First-principles data

AlH2(iPr-amd) adsorbed on Al/Co-terminated CoAl(110), iPr-amd: N,N'-diisopropylacetamidinate by RPBE//rev-vdW-DF2 (remark: the same calculation in rev-vdW-DF2 missed its lab check) => surface binding energy of the adsorbate, E_b (negative if bound) -2.53 eV, ΔE_form (ref. Al(s), CH4(g), NH3(g), H2(g)) 5.41 eV
ZrO2 (polar orthorhombic Pca2₁) doped with Sc on 6.25% of the cation sublattice and charge-balanced by vacancies on 1.56% of O sites, (001) film at -3% biaxial strain, one quasi-random Zr30Sc2O63 cell, uniform polarization reversal with oxygen crossing the cation planes, through Pbcm by HSE06 on r2SCAN+rVV10 geometries => computed E_g (at the transition state) 4.69 eV
bare ruthenium(0001), reaction Hf(NMe2)4 → Hf(NMe2)3* + NMe2* (Hf(NMe2)4 = tetrakis(dimethylamido)hafnium) at a full inhibitor layer of acetylacetone (enol) (bound by Hacac → C5H7O2* + ½ H2; 2.5 per nm²), less one molecule per cell,, 1.57 nm² cell, gas at 10 Pa by transition-state theory on r2SCAN+rVV10 (remark: not checked against measurements; from a constrained structure, not a true saddle; other bonds change too; the inhibitors move aside, over an unknown barrier; the product can fall back, so it assumes a further step that takes 1 s; with estimated vibrations) => log10 of the site-normalised net rate (s⁻¹) at 150 °C, parallel reactions not considered -20.9, log10 of the site-normalised net rate (s⁻¹) at 250 °C, parallel reactions not considered -20.7, log10 of the site-normalised net rate (s⁻¹) at 350 °C, parallel reactions not considered -20.6
amorphous InGaZnO_x (In/Ga/Zn molar ratio 1/2/1), O atom (bonded to 1 In, 2 Ga and 1 Zn at 1.87 to 2.61 Å), defect-free, quenched sample 4 by HSE06 on r2SCAN geometries (remark: such values missed their lab check; a learned potential made the glass) => C_Q(¹⁷O) 3.95 MHz
a-Si3N4 surface bearing 4.3 NH2 groups and 4.3 NH groups per nm², Hf(NO3)4 adsorbed on a full inhibitor layer of acetic acid (bound by AcOH + NH2* → C2H3O2* + NH3; 4.3 per nm²), less one molecule per cell,, 1.16 nm² cell by transition-state theory on HSE06-D3(BJ)//r2SCAN+rVV10 (remark: not checked against measurements; one patch of a glass that a learned potential made; the slab has a lower form; with estimated vibrations) => molecular desorption activation energy from the local Arrhenius slope at 250 °C 1.12 eV, log10 of the molecular desorption rate constant in s⁻¹ at 150 °C 7.0, log10 of the molecular desorption rate constant in s⁻¹ at 250 °C 9.6, log10 of the molecular desorption rate constant in s⁻¹ at 350 °C 11.3
NaCl-type Al0.67Sc0.33N with O substituting 12.5% of the anions, charge-balanced by vacancies on 4.17% of the cation sites, stress-free, one quasi-random Al30Sc16N42O6 cell by GGA-PBEsol (remark: the same calculation in r2SCAN+rVV10 missed its lab check) => energy difference from the wurtzite phase, E − E_wurtzite 21.2 meV per formula unit
gas-phase reaction V(OEt)4 → V(OEt)3 + OEt by a collision-limit estimate on ωB97M-V//PBE0-D3(BJ) (remark: not checked against measurements) => common logarithm of an upper bound on the high-pressure-limit rate constant in s⁻¹ at 200 °C -15.1, common logarithm of an upper bound on the high-pressure-limit rate constant in s⁻¹ at 300 °C -8.8, common logarithm of an upper bound on the high-pressure-limit rate constant in s⁻¹ at 400 °C -4.3
amorphous In-Ga oxide (In:Ga = 1:2), Ga atom (bonded to 5 O; 2.96 Å from the defect) at interstitial H (charge +1; as a hydroxyl; nearest metals Ga at 2.4 Å, Ga at 2.4 Å, Ga at 2.7 Å, Ga at 2.8 Å and Ga at 3.0 Å) by LAK on r2SCAN geometries (remark: such values missed their lab check; a learned potential made the glass; includes a lasting rearrangement of the glass) => ⁷¹Ga quadrupole coupling constant (C_Q) 21.8 MHz
bare Si(100) p(2x2) slab with tilted dimers, one impact of a neutral 25 eV Ar atom, incident along the normal, aimed at a point 0.1 Å from the middle of the widest gap between the top atoms, on a line that passes 2.00 Å from Si 1.4 Å below the top and 0.10 Å from Si 2.7 Å below the top, slab at 0 K by r2SCAN molecular dynamics (remark: the slab is thin for this impact; one trajectory, not a mean) => final kinetic energy E_k of the atoms left behind after a 700 fs simulation 2.48 eV, potential energy change at the end of the simulation (700 fs) 8.20 eV, cumulative energy removed by heat-bath damping at the end of the run (t = 700 fs) 13.78 eV
the reaction SiH3SiH2SiH2* → SiH2SiH2* + SiH3* on Ni-terminated δ-Ni2Si(100) (axes b < a < c) by harmonic transition-state theory on RPBE//rev-vdW-DF2 (remark: an adsorbate has partly split; an earlier saddle may be higher) => 200 °C forward rate constant, log10(k/s⁻¹) 9.8, 300 °C forward rate constant, log10(k/s⁻¹) 10.3, 400 °C forward rate constant, log10(k/s⁻¹) 10.6
clean amorphous Al2O3, reaction HfCl4 → HfCl3* + Cl*, 1.11 nm² cell, gas at 10 Pa by transition-state theory on ωB97M-V//r2SCAN+rVV10 (remark: r2SCAN+rVV10 missed its lab check on sticking probabilities; one patch of a glass that a learned potential made) => Arrhenius activation energy at 250 °C, relative to the adsorbed state 0.44 eV, log10(k/s⁻¹) from the adsorbed state at 250 °C 8.0, lg(k_rev/s⁻¹), T = 250 °C 6.1, log10 of the site-normalized forward reaction rate in s⁻¹ at 250 °C, treating the reaction as irreversible 4.1
amorphous HfO2 film surface carrying 6.7 fluorine atoms per nm², ligand transfer F* + SnCl4 → Cl* + SnFCl3, which hands Cl to a top Hf atom (originally bonded to 5 F and 1 O), 1.19 nm² cell by HSE06-D3(BJ)//r2SCAN+rVV10 (remark: r2SCAN+rVV10 missed its lab check on barriers; a higher saddle may lie on the way; a lower path may exist; one patch of a glass that a learned potential made; the barrier may be largely the molecule's release from another site; the surface is metastable, as it has a lower form) => forward activation barrier starting from the adsorbed reactant 0.92 eV, TS energy relative to separated reactants -0.35 eV, reverse barrier from the adsorbed products 0.25 eV, overall energy barrier, desorption included (largest energy rise from any state to any later state) 1.83 eV
SiH2F* → SiH2* + F* on Ir(111) by optB88-vdW//rev-vdW-DF2 (remark: not checked against measurements) => ΔE of reaction with adsorbates at infinite separation 0.97 eV
fcc Rh Σ59(553)/[1-10] symmetric tilt boundary by r²SCAN => maximum interstitial hole radius (hole center to nearest nucleus) 2.16 angstrom
gas-phase dissociation HfEt⁺ (rearranged) → Hf + C2H5⁺ by ωB97M-V//ωB97X-D3(BJ) (remark: not checked against measurements; spin-contaminated; an atom's spin-orbit lowering may be too small) => ΔE of dissociation at 0 K 4.44 eV
the aqueous cleavage of the Al-O bond of Al(OH)2(H2O)-OSi(OH)3 (a cluster model of a silicate of Al) by oxalic acid, 3 further explicit waters, etchant at 1 mol/L, a path on which the metal first binds the new group by ωB97M-V/SMD//B3LYP-D4 (remark: this method missed its lab check; includes the metal's uptake of water; the metal may hold too few waters; forms with a further bridge, which can be much lower, were left out) => electronic energy of the third intermediate relative to the separated reactants (with the bond whole and a new group other than water on the metal) -135.7 kJ/mol, ΔE_el(separated reactants → TS4, Al–O scission) -115.7 kJ/mol, relative electronic energy of the product complex (separated reactants set to zero) -130.0 kJ/mol